Computed values

DD-PBE0 on HSE06 geometries gives the Sb–vacancy pair (V_Ge–Sb_Ge) in α-germanium (at the measured lattice, charge 0, spin 1/2, about Cs symmetry, nucleus: Ge with 4 Ge at 2.45 to 2.49 Å, 5.98 Å from the atom with the most spin, mean of 2 alike) (remark: the isotropic part lacks core polarization) an isotropic ⁷³Ge hyperfine coupling a of -14.0 MHz and an axial ⁷³Ge hyperfine coupling b (A∥ = a + 2b) of -1.00 MHz. r2SCAN on HSE06 geometries predicts that Al on Ge's site in α-quartz GeO2 (space group P3121) (charge 0, spin 1/2, about C1 symmetry, nucleus: Ge with 4 O at 1.72 to 1.82 Å, 1.82 Å from the atom with the most spin) (remark: HSE06, which gave the structure, may spread the hole too far; the isotropic part lacks core polarization) has an isotropic ⁷³Ge hyperfine coupling a of 13.7 MHz and an axial ⁷³Ge hyperfine coupling b (A∥ = a + 2b) of 0.36 MHz.